Computed values

Formula; Symmetry; Method; Cell volume per atom [Å³ per atom]
CaY4Bi5; Immm, orthorhombic; r²SCAN+rVV10; 31.6